Mg2CdTe3 in Cc, (010) surface / r²SCAN / surface formation energy: 0.33 J m⁻²
W₃Mo₄ in I4/mmm, tetragonal, (112) facet / r²SCAN / surface formation energy: 3.44 J m⁻²
BaRhIn₃Sn in Pmma, orthorhombic, (102) facet / r²SCAN / surface formation energy: 0.69 J m⁻²
Ba₆HfO₈ in Fm3̄m, cubic, (410) facet / r²SCAN / surface formation energy: 0.58 J m⁻²
Hf₃SnO₈ in P1, triclinic, (111) facet / r²SCAN / surface formation energy: 1.48 J m⁻²
ThNbC₂ in Pnma, orthorhombic, (101) facet / r²SCAN+rVV10 / surface formation energy: 2.29 J m⁻²
Cu2HgSiTe3S in Cm, (110) surface / r²SCAN / surface formation energy: 0.34 J m⁻²
Na2Y2B2TeO10 in P21/c, (100) surface / r²SCAN+rVV10 / surface formation energy: 1.04 J m⁻²